DFT results

When the (101) surface plane of SrGa₆ (space group P4/nbm, no. 125) (t_film = 9.5 Å) is calculated with hybrid DFT (HSE06), the calculated band gap is 0.00 eV.
When the (100) surface plane of CoPdNi (space group C2/m, no. 12) (t_film = 10.6 Å) is calculated with HISS, the calculated band gap is 0.00 eV.
We ran TM on a neutral W vacancy (site 1 of 2) in W4Mo3 (space group C2/m) (28-atom cell) and found that its density of states within about 0.4 eV of the Fermi level is 0.567 states/eV per atom.
We ran rMS-RPBEl on a neutral Cu-on-Pd antisite defect in PdCuAl₂ (space group P4/mmm, no. 123) (32-site supercell) and found that its density of states within about 0.4 eV of the Fermi level is 0.209 states/eV per atom.
When substitutional vanadium on the Ti site in 1T-titanium(IV) sulfide (space group P3̄m1, no. 164) (1 out of 9) is calculated with PBEsol+DMFT, the largest lasting moment of a d shell in the paramagnet is 1.430 μB and the largest instantaneous moment of a d shell is 2.150 μB.
We ran DFT (PBEsol) on Al₂C (space group P6₃/mmc, no. 194) and found that its energy of formation is 0.00 eV/atom.
We ran DFT (r2SCAN) on substitutional Pd on the Ag site in SrAg₃Al₂ (space group P6/mmm, no. 191) (1 out of 18) and found that its substitution energy is -1.19 eV.
When Ba4Ga6Al8SiGe (space group I-42m) is calculated with SG4, the calculated band gap is 0.00 eV.
We ran hybrid DFT (HSE06) on C substituting for P (site 1 of 6) in InAlP2 (space group Pm) (1 in 12) (remark: doubtful: it includes the strain energy of another functional's geometry) and found that its substitution energy is 3.65 eV.
When the (100) surface plane of ScTaGa (space group P4/nmm, no. 129) (t_film = 9.7 Å) is calculated with BEEF-vdW, the density of states within about 0.2 eV of the Fermi level is 0.935 states/eV per atom.
When CoI2O6 (space group P21) is calculated with hybrid DFT (HSE06) (remark: doubtful), the energy of formation is -0.56 eV/atom. In the lab, CoI2O6 (phase not stated) shows a formation enthalpy of -520.2 kJ/mol (298.15 K).
We ran vdW-DF2 on TiAu₂ (space group I4/mmm, no. 139) and found that its density of states within about 0.2 eV of the Fermi level is 0.569 states/eV per atom, its mean Fermi velocity is 2.636 10⁵ m/s, its spin polarisation near the Fermi level is 41.65 % and its largest spin moment on one atom is 0.420 μB.
When the (001) surface plane of Mn₂VS₄ (space group C2/m, no. 12) (t_film = 10.4 Å) is calculated with DFT (PBEsol), the surface energy is 1.49 J/m2.
We ran r2SCAN+SOC on a neutral vacant B site in Ti₂Ir₆B (space group Fm3̄m, no. 225) (36-site supercell, all Δμ = 0 relative to the elemental phases) (remark: doubtful: it includes the strain energy of another functional's geometry) and found that its defect formation energy is 0.09 eV.
When substitutional Br on the F site (2-fold site) in FeAg₃F₇ (space group Cmmm, no. 65) (dopant: Br, 3.57%) is calculated with DFT (r2SCAN) (remark: not the ground state), the mean distance from the doped site to its 2 nearest neighbours is 2.526 Å and the change in volume per atom is 3.348 %.
We ran r2SCAN-L on inverse Heusler Mn2CoSi (space group F-43m) (remark: doubtful) and found that its density of states within about 0.4 eV of the Fermi level is 0.576 states/eV per atom, its spin polarisation near the Fermi level is 92.89 % and its largest spin moment on one atom is 2.687 μB.
When a neutral vacant S site (site 1 of 6) in Cd₄HgZnS₆ (space group P3m1, no. 156) (36-site supercell, all Δμ = 0 relative to the elemental phases) is calculated with hybrid DFT (HSE06) (remark: doubtful: it includes the strain energy of another functional's geometry), the defect formation energy is 2.99 eV.
When the (010) surface of InGaNAs (space group Cm) (5.5 Å film) is calculated with DFT (PBEsol), the ionization energy is 4.87 eV.
We ran revPBE0 on substitutional vanadium on the Cd site in rock-salt cadmium sulphide (space group Fm3̄m, no. 225) (dopant: V, 6.25%) and found that its calculated gap between filled and empty levels is 1.579 eV, its net spin moment of the cell is 3 μB and its largest spin moment on one atom is 2.715 μB.
We ran optB88-vdW on the (101̄0) surface plane of ScPd₂Ga (space group P6₃/mmc, no. 194) (t_film = 7.4 Å) and found that its density of states within about 0.2 eV of the Fermi level is 0.671 states/eV per atom.
When a neutral vacant P site in Al₃P₂Sb (space group Imm2, no. 44) (54-site supercell) is calculated with DFT (PBEsol) (remark: doubtful), the net spin moment of the cell is 0.240 μB and the largest spin moment on one atom is 0.026 μB.
We ran DFT (r2SCAN) on the (001) surface plane of Cu₂ZrTe₃ (space group C2/m, no. 12) (t_film = 14.3 Å) and found that its surface energy is 0.34 J/m2.
We ran DFT (r2SCAN) on a neutral Nb-on-Mo antisite defect (site 2 of 4) in NbMo₁₅ (space group Pm3̄m, no. 221) (in the molybdenum-rich limit, using a cell of 32 atoms) and found that its defect formation energy is 0.02 eV.
We ran DFT (r2SCAN) on Co2Pd2Ni (space group R3m) and found that its density of states within about 0.2 eV of the Fermi level is 1.043 states/eV per atom, its spin polarisation near the Fermi level is -66.71 % and its largest spin moment on one atom is 1.987 μB.